Simulation summary

Crystal & Space group & Case & Functional & Remark & Result \\
\hline
Ga-Zn-O in the amorphous phase (Ga:Zn at. ratio 1:5) & - & Zn atom (with a share of the trapped electrons; neighbours O at 1.92, 2.01 and 2.16 Å; nearest metal Ga at 2.39 Å; 2.51 Å from the defect) at interstitial H (charge -1; as a hydroxyl; nearest metals Ga at 2.4 Å, Zn at 2.5 Å, Zn at 2.5 Å, Zn at 2.6 Å and Zn at 3.0 Å) & r2SCAN ΔSCF & not checked against measurements; a learned potential made the glass; it may ionize in a larger cell; metals trap two of the electrons, and in HSE06 such forms are almost never as stable as charge +1; includes a lasting rearrangement of the glass; without the cell's charged background, about 0.2 eV higher per unit of positive charge & ΔEB(Zn 2p) with respect to the pristine-film Zn average -0.21 eV \\
amorphous Ga-Zn oxide (Ga:Zn = 2:1) & - & Zn atom (with a share of the trapped electrons; neighbours O at 1.94, 1.97 and 1.99 Å; nearest metal Ga at 2.49 Å; 2.74 Å from the defect) at interstitial H (charge -1; as a hydroxyl; nearest metals Ga at 2.5 Å, Ga at 2.5 Å, Zn at 2.6 Å, Zn at 2.7 Å and Ga at 3.1 Å) & r2SCAN ΔSCF & not checked against measurements; a learned potential made the glass; metals trap two of the electrons, and in HSE06 such forms are almost never as stable as charge +1; includes a lasting rearrangement of the glass; without the cell's charged background, about 0.2 eV higher per unit of positive charge & ΔEB(Zn 2p) with respect to the pristine-film Zn average 0.16 eV \\
amorphous InGaZnO4 of low density (5.24 g/cm³) & - & Zn atom (neighbours O at 1.86 and 1.99 Å; H at 1.63 and 1.87 Å; nearest metal Zn at 2.84 Å; 1.63 Å from the defect) at an O vacancy holding two H (charge 0; as two H on metals; the missing O was bonded to 2 Ga and 1 Zn; nearest metals Zn at 1.7 Å, Ga at 2.0 Å, Ga at 2.7 Å, Zn at 2.8 Å and Zn at 3.5 Å) & HSE06 ΔSCF on r2SCAN geometries & not checked against measurements; a learned potential made the glass; includes a lasting rearrangement of the glass & ΔEB(Zn 2p) with respect to the pristine-film Zn average 0.65 eV \\
amorphous In-Zn oxide (In:Zn = 1:5) & - & Zn atom (neighbours O at 1.94, 1.95, 1.96 and 2.09 Å; nearest metal Zn at 2.91 Å; 2.46 Å from the defect) at interstitial H (charge +1; as a hydroxyl; nearest metals Zn at 2.4 Å, Zn at 2.5 Å, Zn at 2.5 Å, Zn at 2.6 Å and Zn at 2.7 Å) & HSE06 ΔSCF on r2SCAN geometries & not checked against measurements; a learned potential made the glass; includes a lasting rearrangement of the glass; without the cell's charged background, about 0.2 eV higher per unit of positive charge & ΔEB(Zn 2p) with respect to the pristine-film Zn average 0.09 eV \\
amorphous 3:1:2 indium-gallium-zinc oxide & - & Zn atom (neighbours O at 1.94, 1.96, 2.11 and 2.18 Å; H at 1.78 Å; nearest metal Ga at 3.00 Å; 1.77 Å from the defect) at an O vacancy holding one H (charge +1; as H on metal; the missing O was bonded to 2 In, 1 Ga and 1 Zn; nearest metals Zn at 1.8 Å, In at 2.0 Å, In at 2.1 Å, Ga at 2.8 Å and Ga at 3.5 Å) & LAK ΔSCF on r2SCAN geometries & not checked against measurements; a learned potential made the glass; without the cell's charged background, about 0.2 eV higher per unit of positive charge & ΔEB(Zn 2p) with respect to the pristine-film Zn average 0.01 eV \\
amorphous 2:2:1 indium-gallium-zinc oxide & - & random atom, defect-free & LAK ΔSCF on r2SCAN geometries & not checked against measurements; a learned potential made the glass & Zn 2p BE shift vs. the defect-free film's Zn mean (average of 16 sites) 0.02 eV; Zn 2p binding energy minus its mean over Zn atoms in the defect-free film, lowest of 16 sites -0.44 eV; Zn 2p core-level binding energy shift relative to the Zn average in the defect-free film (maximum over 16 sites) 0.43 eV; 1σ spread of the Zn 2p core-level binding-energy shift over 16 sites 0.23 eV; Zn 2p core-level shift (CLS) averaged over the 10 sites with 4 O as bonded neighbours and referenced to the mean Zn binding energy in the defect-free film 0.01 eV; Zn 2p core-level shift (CLS) averaged over the 6 sites with 5 O as bonded neighbours and referenced to the mean Zn binding energy in the defect-free film 0.03 eV \\
amorphous 4:2:3 indium-gallium-zinc oxide & - & Zn atom (neighbours O at 1.85, 1.87 and 1.91 Å; nearest metal In at 3.01 Å; 2.28 Å from the defect) at an O vacancy (charge +2; the missing O was bonded to 1 In, 1 Ga and 2 Zn; nearest metals Zn at 2.3 Å, Zn at 2.3 Å, Ga at 2.9 Å, Ga at 3.2 Å and In at 3.7 Å) & r2SCAN ΔSCF & not checked against measurements; a learned potential made the glass; includes a lasting rearrangement of the glass; without the cell's charged background, about 0.2 eV higher per unit of positive charge & ΔEB(Zn 2p) with respect to the pristine-film Zn average 0.68 eV \\
wurtzite ZnO & #186 & S–N complex (S_O–N_O), charge -1, atom: Zn with 1 N at 1.90 Å, 2 O at 2.00 to 2.01 Å and 1 S at 2.27 Å, 1.9 Å from the defect & r2SCAN ΔSCF & such values missed their lab check, which had only other elements & binding-energy shift of the Zn 2p photoemission peak from its position in the defect-free material -0.85 eV; Zn 2p initial-state CLS vs. defect-free bulk -0.23 eV; screening contribution to the Zn 2p binding-energy shift with respect to the pristine crystal -0.62 eV \\